SrMgAg4Sn2 in R-3m by r2SCAN => product of resistivity and electron mean free path along the least favourable axis 32.8 ×10⁻¹⁶ Ω m²
CoSn4 in P4/mmm by r2SCAN => product of resistivity and electron mean free path along the least favourable axis 23.2 ×10⁻¹⁶ Ω m²
Rh2Ga13 in P-1 by r2SCAN => product of resistivity and electron mean free path along the least favourable axis 45.6 ×10⁻¹⁶ Ω m²
MnRhIr3 in Cm by r2SCAN => product of resistivity and electron mean free path along the least favourable axis 23.8 ×10⁻¹⁶ Ω m²
HfPdAg in Cmcm by r2SCAN => product of resistivity and electron mean free path along the least favourable axis 20.4 ×10⁻¹⁶ Ω m²
Sr2ScPt3As4 in P-4m2 by r2SCAN => product of resistivity and electron mean free path along the least favourable axis 147 ×10⁻¹⁶ Ω m²
LaPt3AuB in P6/mmm by r2SCAN => product of resistivity and electron mean free path along the least favourable axis 18.7 ×10⁻¹⁶ Ω m²
ordered Ba0.5Sr0.5Ni2Si in P-6m2 by r2SCAN => product of resistivity and electron mean free path along the least favourable axis 289 ×10⁻¹⁶ Ω m²
NiRhCu6 in Amm2 by r2SCAN => product of resistivity and electron mean free path along the least favourable axis 16.7 ×10⁻¹⁶ Ω m²
YRhIn in Pnma by r2SCAN => product of resistivity and electron mean free path along the least favourable axis 50.6 ×10⁻¹⁶ Ω m²
La2CoZnIn in P4/mmm by r2SCAN => product of resistivity and electron mean free path along the least favourable axis 19.0 ×10⁻¹⁶ Ω m²
Co2Ni5Pd4 in C2/m by r2SCAN => product of resistivity and electron mean free path along the least favourable axis 9.87 ×10⁻¹⁶ Ω m², spin polarization P of the electric current 55 %
Y3Rh4As4 in Immm by r2SCAN => product of resistivity and electron mean free path along the least favourable axis 42.9 ×10⁻¹⁶ Ω m²
Y3Sn2 in P4/mbm by r2SCAN => product of resistivity and electron mean free path along the least favourable axis 69.8 ×10⁻¹⁶ Ω m²
Ti2MoRu in P4/mmm by r2SCAN => product of resistivity and electron mean free path along the least favourable axis 6.71 ×10⁻¹⁶ Ω m²
SrNiAs in I41md by r2SCAN => product of resistivity and electron mean free path along the least favourable axis 22.8 ×10⁻¹⁶ Ω m²
Ag5Au2In in Pbam by r2SCAN => product of resistivity and electron mean free path along the least favourable axis 13.2 ×10⁻¹⁶ Ω m²
Mn5As4 in I4/m by r2SCAN => product of resistivity and electron mean free path along the least favourable axis 48.8 ×10⁻¹⁶ Ω m²
TiFeNi2 in P4/mmm by r2SCAN => product of resistivity and electron mean free path along the least favourable axis 17.4 ×10⁻¹⁶ Ω m², spin polarization P of the electric current -42 %
Hf3Co2Ru in P4/mmm by r2SCAN => product of resistivity and electron mean free path along the least favourable axis 22.8 ×10⁻¹⁶ Ω m², spin polarization P of the electric current 33 %
MnNi2 in Cmcm by r2SCAN => product of resistivity and electron mean free path along the least favourable axis 13.4 ×10⁻¹⁶ Ω m², spin polarization P of the electric current 56 %
La2PdAu3Zn4 in P-4m2 by r2SCAN => product of resistivity and electron mean free path along the least favourable axis 29.4 ×10⁻¹⁶ Ω m²
Y2TiSi2 in P4/mbm by r2SCAN => product of resistivity and electron mean free path along the least favourable axis 62.8 ×10⁻¹⁶ Ω m²
Cu2Au5 in C2/c by r2SCAN => product of resistivity and electron mean free path along the least favourable axis 11.2 ×10⁻¹⁶ Ω m²